Simulation summary

optB86b-vdW run on orthorhombic PtCo₃ (Cmmm, No. 65) finished: density of states within about 0.4 eV of the Fermi energy = 1.187 states/eV per atom, spin polarisation near the Fermi level = -58.75 %, largest local spin magnetic moment μ_spin = 1.773 μB
r²SCAN run on monoclinic Bi₄P₄Te₃S₃ (P2/m, No. 10) finished: density of states within about 0.4 eV of the Fermi energy = 0.372 states/eV per atom
DFT-LDA run on YCBr, two-dimensional (2D) nanosheet finished: density of states within about 0.4 eV of the Fermi energy = 0.239 states/eV per atom
GGA-PBEsol run on trigonal Zr₂NbC₂N (P3̄m1, No. 164), tungsten atom occupying a niobium lattice site (WNb), 1-in-4 replacement finished: density of states within about 0.4 eV of the Fermi energy = 0.276 states/eV per atom
GGA-PBE run on orthorhombic PbSiGe₂ (Pmn2₁, No. 31), neutral lead on the silicon site (PbSi), simulation box of 32 atoms finished: density of states within about 0.4 eV of the Fermi energy = 0.141 states/eV per atom
r²SCAN run on Ti2SiGe (P-6m2), neutral Ge vacancy, 36-atom cell finished: density of states within about 0.4 eV of the Fermi energy = 0.515 states/eV per atom
GGA-PBEsol run on rhombohedral Al₄HfZrC₅ (R3m, No. 160), boron atom occupying a carbon lattice site (BC) (site 4 of 5), 1-in-15 replacement finished: density of states within about 0.4 eV of the Fermi energy = 0.213 states/eV per atom
GGA-PBEsol run on hexagonal TiW₂CN₂ (P6̄m2, No. 187), neutral carbon on the nitrogen site (CN), simulation box of 24 atoms finished: density of states within about 0.4 eV of the Fermi energy = 0.295 states/eV per atom
GGA-PBEsol run on rhombohedral LiAc₄HgGe₂ (R3̄m, No. 166), barium atom occupying an actinium lattice site (BaAc) (8-fold site), with 25% barium finished: density of states within about 0.4 eV of the Fermi energy = 0.770 states/eV per atom
GGA-PBE run on monoclinic NbW₂Mo (C2/m, No. 12), neutral niobium on the molybdenum site (NbMo), simulation box of 32 atoms finished: density of states within about 0.4 eV of the Fermi energy = 0.485 states/eV per atom
WC run on Ta2Si3C5 (R3m), Ga substituting for Si (site 3 of 3), 16.7% Ga finished: density of states within about 0.4 eV of the Fermi energy = 0.267 states/eV per atom
GGA-PBE run on CaCuO2 (P4/mmm), neutral Cu vacancy, 32-atom cell finished: density of states within about 0.4 eV of the Fermi energy = 0.222 states/eV per atom
GGA-PBE run on trigonal Ta₂NbCo₉ (P3̄m1, No. 164) finished: density of states within about 0.4 eV of the Fermi energy = 1.084 states/eV per atom
GGA-PBE run on tetragonal Si₇C (P4̄m2, No. 115) finished: density of states within about 0.4 eV of the Fermi energy = 0.066 states/eV per atom
DFT-LDA run on L12 Cu₃Ag (Pm3̄m, No. 221) finished: density of states within about 0.4 eV of the Fermi energy = 0.302 states/eV per atom
r²SCAN run on NbS₂, chlorine atom occupying a sulfur lattice site (ClS) in a sheet, 1-in-24 replacement finished: density of states within about 0.4 eV of the Fermi energy = 0.393 states/eV per atom
GGA-PBEsol run on monoclinic PdNi (C2/m, No. 12), silver atom occupying a nickel lattice site (AgNi), with 8.33% silver finished: density of states within about 0.4 eV of the Fermi energy = 1.413 states/eV per atom, spin polarisation near the Fermi level = -59.10 %, total spin magnetic moment of the cell = 11.76 μB, largest local spin magnetic moment μ_spin = 0.836 μB
GGA-PBE run on hexagonal TaSiC₂ (P6₃mc, No. 186) finished: density of states within about 0.4 eV of the Fermi energy = 0.356 states/eV per atom
r²SCAN run on tetragonal Co₉S₈ (I4/mmm, No. 139), copper atom occupying a cobalt lattice site (CuCo) (6-fold site), 1-in-18 replacement finished: density of states within about 0.4 eV of the Fermi energy = 0.505 states/eV per atom
DFT-LDA run on trigonal SbTe₂ (P3̄m1, No. 164) finished: density of states within about 0.4 eV of the Fermi energy = 0.564 states/eV per atom
optB88-vdW run on monoclinic TaWS₄ (Cm, No. 8) finished: density of states within about 0.4 eV of the Fermi energy = 0.397 states/eV per atom
GGA-PBEsol run on half-Heusler IrMnSb, neutral iridium vacancy (VIr), simulation box of 24 atoms finished: density of states within about 0.4 eV of the Fermi energy = 0.480 states/eV per atom, spin polarisation near the Fermi level = 30.51 %, total spin magnetic moment of the cell = 25.95 μB, largest local spin magnetic moment μ_spin = 3.521 μB
revTPSS run on orthorhombic HfB₂ (Cmmm, No. 65) finished: density of states within about 0.4 eV of the Fermi energy = 0.092 states/eV per atom
GGA-PBEsol run on cubic ordered Mo₃Ga₀.₅Al₀.₅ (Pm3̄, No. 200), cadmium atom occupying a gallium lattice site (CdGa), 1-in-4 replacement finished: density of states within about 0.4 eV of the Fermi energy = 0.444 states/eV per atom
GFN1-xTB (tight binding) run on trigonal NbMoSSe₃ (P3m1, No. 156), indium atom occupying a molybdenum lattice site (InMo) (next to 6 Se), 1-in-6 replacement (remark: doubtful: it relaxed to a cell whose proportions differ from the given one's by over 8%) finished: density of states within about 0.4 eV of the Fermi energy = 0.721 states/eV per atom
GGA-PBE run on rhombohedral CuZn (R3̄m, No. 166) (remark: doubtful) finished: density of states within about 0.4 eV of the Fermi energy = 0.247 states/eV per atom
DFT-LDA run on La3Si2 (P4/mbm) finished: density of states within about 0.4 eV of the Fermi energy = 1.007 states/eV per atom
DFT-LDA run on TaSSe (P3m1), As substituting for Se (site 4 of 4), 25% As finished: density of states within about 0.4 eV of the Fermi energy = 0.738 states/eV per atom
GGA-PBEsol run on PtHgSi2 (P-3m1) finished: density of states within about 0.4 eV of the Fermi energy = 0.383 states/eV per atom
GGA-PBEsol run on monoclinic TaW₅Mo₂ (Pm, No. 6), bismuth atom occupying a tungsten lattice site (BiW) (next to 2 Mo and 6 W), 1-in-20 replacement finished: density of states within about 0.4 eV of the Fermi energy = 0.484 states/eV per atom
GGA-PBEsol run on CuPt-ordered GaAs₀.₅Sb₀.₅ (remark: doubtful) finished: density of states within about 0.4 eV of the Fermi energy = 0.059 states/eV per atom
r2SCAN+rVV10 run on monoclinic PtPdNi₂Si₄ (Pm, No. 6), neutral nickel on the palladium site (NiPd), simulation box of 32 atoms finished: density of states within about 0.4 eV of the Fermi energy = 0.289 states/eV per atom